First-principles data

[LDA] WMoS2Se2 (space group P-6m2), -0.75% [1-100] uniaxial strain: directionally averaged hole effective mass (harmonic mean) = 0.722 m_0
[rSCAN] BiScTe3, two-dimensional structure (remark: doubtful): EA = 3.85 eV
[PW91] VCr3Si4 (space group R3): heat of formation = -0.28 eV per atom
[WC] NaAg4Br5 (space group C2/m): volume per atom = 23.3 Å^3/atom
[revPBE] Ti6IrAg (space group Pm-3): N(E) within ~0.2 eV of E_F = 1.301 states/eV per atom
[PBEsol] GaAs (space group P63mc), on the lattice of GaP (remark: doubtful): static k value = 12.7; vs experiment: unstrained GaAs (zincblende, F-43m): static permittivity = 12.8
[r2SCAN] alpha-NaOH (space group Cmcm), started as Cmcm: heat of formation = -1.46 eV per atom; vs experiment: formation enthalpy = -426.6 kJ/mol (α, 298 K)
[PET-OMat-S (machine-learned potential)] CsPbCl3 (cesium lead trichloride) (space group Pnma): heat of formation = -1.70 eV per atom